| compound | system | theory | remark | result |
|---|---|---|---|---|
| unpassivated β-Si₃N₄ (101̄0) surface | etch step ClF3(g) → ClF2 (on 2 N) + F (on 1 Si), with the surface's N-Si and N-Si parted (ClF3 breaking its Cl-F bond), 1.32 nm² cell | RPBE//r2SCAN+rVV10 | not checked against measurements | reaction energy from separated reactants to product -4.57 eV |
| the reaction Hhfac* → hfac* + H* on Rh(100) | Hhfac: hexafluoroacetylacetone (enol), hfac: hexafluoroacetylacetonate | RPBE//rev-vdW-DF2 | not checked against measurements | reaction energy E_rxn, non-interacting separate adsorbates -0.02 eV |
| the reaction Al(CH3CH(CH2)CH3)2(dmap)* → Al(CH3CH(CH2)CH3)2* + dmap* on Al-terminated Ni2Al3(10-11) | dmap: 1-dimethylamino-2-propoxide | rev-vdW-DF2 | this method puts whole depositions too far uphill | reaction energy E_rxn, non-interacting separate adsorbates -0.29 eV |
| the reaction Ir(Me-amd)(CO)2* → Ir(CH3NC(CH3)NCH2)(CO)2* + H* on Ir(111) precovered with 23.6 B per nm² | 1.61 nm² cell, Me-amd: N,N'-dimethylacetamidinate | rev-vdW-DF2 | this method puts whole depositions too far uphill; the surface itself rearranges; the layer rearranges into a higher form than its reference, and a lower one may exist; the search may have missed a lower arrangement of the layer | reaction energy E_rxn, non-interacting separate adsorbates -2.36 eV |
| reaction Ni(tmeda)Cl* + Al(C2H5)3Cl* → Ni(tmeda)(C2H5)Cl* + Al(C2H5)2Cl* on Al-terminated NiAl(100) | tmeda: tetramethylethylenediamine | r2SCAN+rVV10//rev-vdW-DF2 | this method puts whole depositions too far uphill; a bond is so stretched that an adsorbate may be little more than its pieces; a pose with a barely broken bond is lower | reaction energy E_rxn, non-interacting separate adsorbates 1.78 eV |
| surface reaction CH₃CH₂I* → CH₃CHI* + H* on the (0001) face of ruthenium at an initial methylcyclopentadienyl (MeCp) coverage of 1.9 nm⁻² | 1.59 nm² cell | rev-vdW-DF2 | not checked against measurements; an adsorbed state may be short-lived | reaction energy E_rxn, non-interacting separate adsorbates 1.34 eV |
| the reaction SiH2I2* → SiHI2* + H* on Si-terminated tetragonal MoSi2(112) precovered with 4.0 N(CH3)2 per nm² | 1.24 nm² cell | optB88-vdW//rev-vdW-DF2 | not checked against measurements; the surface itself rearranges | reaction energy E_rxn, non-interacting separate adsorbates -0.07 eV |
| surface reaction CoI(ads) → Co(ads) + I(ads) on Co/Si-terminated CoSi₂(110) | - | r2SCAN+rVV10//rev-vdW-DF2 | this method puts whole depositions too far uphill | reaction energy E_rxn, non-interacting separate adsorbates -0.27 eV |
| amorphous SiO2 with 4.1 OH per nm² | reaction O-H* + O-BF2* → (O)2BF* + HF (later ligand exchange; following O-H* + BF3 → O-BF2* + HF; the grafted B is bonded to one O and one OH of the surface), 1.45 nm² cell | rev-vdW-DF2//r2SCAN+rVV10 | not checked against measurements; one patch of a glass that a learned potential made | reaction energy to the separated products 0.75 eV; ΔE_r (to separated products, best site found) 0.55 eV; reaction energy to the adsorbed products, before desorption 0.43 eV; volatile by-product desorption energy 0.32 eV |
| reaction Pt(CH3)2(cod)* + O* → Pt(CH3)2* + cyclo[CH(O)CH2CH2CHCHCH2CH2CH]* on Pt(111) | cod: 1,5-cyclooctadiene | RPBE//rev-vdW-DF2 | this method puts whole depositions too far uphill | reaction energy E_rxn, non-interacting separate adsorbates -0.43 eV |
| Ge(100)-(2×1) with H-Ge-Ge-H surface dimers | reaction Ge-H* + AlCl3 → Ge-AlCl2* + HCl (ligand exchange on a hydrogen-ended surface), 1.28 nm² cell | HSE06-D3(BJ)//r2SCAN+rVV10 | not checked against measurements; other bonds change too | energy of reaction between isolated reactants and isolated products 0.52 eV; reaction energy from separated reactants to adsorbed products, before desorption -0.09 eV; energy of desorption of the gaseous product 0.61 eV |
| the reaction HfH(NH2)F* → Hf(NH2)F* + H* on Hf/N-terminated HfN(100) | - | rev-vdW-DF2 | this method puts whole depositions too far uphill | reaction energy E_rxn, non-interacting separate adsorbates 0.31 eV |
| the reaction CC(O)CHC(CF2)O* → CCCHC(CF2)O* + O* on Al/Cu-terminated θ-CuAl2(101) | - | optB88-vdW//rev-vdW-DF2 | not checked against measurements | reaction energy E_rxn, non-interacting separate adsorbates -1.24 eV |
| reaction Ni(cyclo[CCHCHCHCH])* → Ni* + cyclo[CCHCHCHCH]* on Ni/Si-terminated NiSi(010) (axes b < a < c) | - | r2SCAN+rVV10//rev-vdW-DF2 | this method puts whole depositions too far uphill | reaction energy E_rxn, non-interacting separate adsorbates -0.18 eV |
| H-terminated Si(111) with one H per top-layer Si atom | etch step (*Si)SiBr3 + Br(g) → *Si• + SiBr4(g) (Br• breaking the last Si-Si back bond; once the site has reacted with 2 HBr), 1.15 nm² cell | r2SCAN+rVV10 | not checked against measurements; the path was followed in a higher electronic state; without the halogen atom's spin-orbit coupling | reaction energy from the separated reactants to the adsorbed products, before desorption -2.54 eV |
| H-covered InN(0001) surface | reaction Al(CH3)3(g) + H* → Al(CH3)2* + CH4(g) (exchange with a surface group; the molecule's C atom bonds to the surface group's H atom, and the rest of the molecule stays on the surface) at a surface In atom, H on three top atoms in four, 1.30 nm² cell | r2SCAN+rVV10 | not checked against measurements; a carrier lies partly on the slab's underside; a structure isn't fully relaxed; its electronic state is in doubt; other bonds change too; the product isn't quite the equation's | energy of reaction between isolated reactants and isolated products -1.53 eV; energy of desorption of the gaseous product 0.24 eV |
| AlH₃Cl* dissociation to AlH₃* + Cl* on the RuAl(110) surface exposing both Al and Ru | - | RPBE//rev-vdW-DF2 | this method puts whole depositions too far uphill | reaction energy E_rxn, non-interacting separate adsorbates -0.09 eV |
| AlH₂* → AlH* + H* on η2-CuAl(001) (Al/Cu-terminated, axis convention b < c < a) | - | r2SCAN+rVV10//rev-vdW-DF2 | this method puts whole depositions too far uphill | reaction energy E_rxn, non-interacting separate adsorbates 0.21 eV |
| dissociation of adsorbed CH₃OH into adsorbed CH₂OH and H on CH₂CHCH₂-precovered Mo(321) (2.7 CH₂CHCH₂ per nm²) | 1.11 nm² cell | optB88-vdW//rev-vdW-DF2 | not checked against measurements | reaction energy E_rxn, non-interacting separate adsorbates -0.45 eV |
| otherwise unpassivated InAs(110) surface | reaction AsH2* + H* → AsH* + H2(g) (elimination from an adsorbed fragment; the group's H leaves with the other site's H, and its As atom bonds to that site) at two bonded surface atoms (In-AsH2 and As-H), 1.57 nm² cell | r2SCAN+rVV10 | not checked against measurements; the surface rearranged as it relaxed | ΔE_rxn (separated products) 0.61 eV; reaction energy to the adsorbed products, before desorption 0.54 eV; energy of desorption of the gaseous product 0.07 eV |
| the reaction CH* → C* + H* on Al-terminated D023-ZrAl3(110) | - | optB88-vdW//rev-vdW-DF2 | not checked against measurements | reaction energy E_rxn, non-interacting separate adsorbates 0.62 eV |
| non-crystalline La₂Si₂O₇ | reaction Si-O + HF → Si-F + H-O of one molecule with one Si-O bond, at one 1.64 Å bond picked for a low product, with the attacked Si bonded to 4 O, and the leaving O to 1 Si and 2 La at angles of 96° and 108° to the bond | r2SCAN on r2SCAN+rVV10 geometries | the same calculation in r2SCAN+rVV10 missed its lab check on reaction energies; a learned potential made the glass; other bonds change too; the search is unsure in glasses with a metal | ΔE_rxn (vs. free molecule + empty glass, negative = favourable) -1.17 eV |
| (1̄11) surface of monoclinic HfO₂, hydroxylated with 2.3 terminal and 2.3 bridging OH plus 2.3 H₂O per nm² | reaction O-H* + TiCl4 → O-TiCl3* + HCl (first ligand exchange), 1.31 nm² cell | rev-vdW-DF2//r2SCAN+rVV10 | not checked against measurements; other bonds change too | E(separated products) − E(separated reactants) -1.01 eV; reaction energy from isolated reactants to adsorbed products (before desorption) -1.43 eV; volatile by-product desorption energy 0.42 eV |
| the reaction SiC* → C* + Si* on Al/Co-terminated CoAl(110) | - | rev-vdW-DF2 | not checked against measurements | reaction energy E_rxn, non-interacting separate adsorbates -0.78 eV |